HSE06+D3(BJ) run on 3R-S2W, +3% shear strain between [1-100] and [11-20] finished: calculated smallest direct gap = 2.358 eV; vs observed: unstrained S2W (3R, R3m): smallest direct gap = 2.06 eV (77 K, A exciton transition energy, exciton binding not added)
DFT (PBEsol) run on ordered Sn0.5Ge2.5C (Cmm2) (remark: without LO-TO splitting) finished: highest optical phonon frequency at Γ = 531 cm^-1
DFT (PBEsol) run on AuBa2Mg (Amm2) finished: lowest ω_opt(Γ) (< 0 if imaginary) = 43.37 cm^-1, electron-phonon coupling strength λ = 0.346, mean free path of electrons at 300 K = 5.104 nm
r2SCAN meta-GGA run on AuCuK2S2 (C2/m) finished: low-frequency dielectric constant = 8.9
HSE06 hybrid DFT run on AgLiLu (P-62m) finished: D(E) averaged from about 0.4 eV below to about 0.4 eV above E_F = 0.600 states/eV per atom, maximum zone-centre phonon frequency ω_max of the modelled cell = 360.3 cm^-1
r2SCAN meta-GGA run on Co2NiPt3Sc6 (I4mm) (remark: doubtful) finished: incompressibility = 127 GPa
DFT-LDA run on NbNiPt (C2/c) finished: D(E) averaged from about 0.4 eV below to about 0.4 eV above E_F = 0.684 states/eV per atom
PET-OMat-S (machine-learned potential) run on BMg2 (P-3m1) finished: incompressibility = 61 GPa
HSE06+BSE run on BrHOPb (P6_3mc) finished: index of refraction at 589 nm (excitons included) = 2.519
DFT (PBEsol) run on Ba3HfZr2O9 (P-3m1), +1.12% shear strain between [0001] and [11-20] finished: lowest ω_opt(Γ) (< 0 if imaginary) = 82.84 cm^-1
HSE06 hybrid DFT run on ordered In0.5Ga0.125Al0.375Sb (I-4m2) finished: calculated smallest direct gap = 0.802 eV, hole effective mass (harmonic mean over directions) = 0.116 m_e
HSE06 hybrid DFT run on Be2MgS2Se (Cc) (remark: without LO-TO splitting) finished: highest optical phonon frequency at Γ = 562 cm^-1
DFT (PBEsol) run on P2RuSc6 (P-62m) finished: lowest ω_opt(Γ) (< 0 if imaginary) = 63.79 cm^-1
vdW-DF3-opt1 run on AsPS8Sc2 (P1) finished: volume per atom = 21.7 Å³ per atom
DFT (PBEsol) run on InWN3 (P21/m) finished: incompressibility = 93 GPa
HSE06 hybrid DFT run on AlMoRh (I4mm) finished: incompressibility = 237 GPa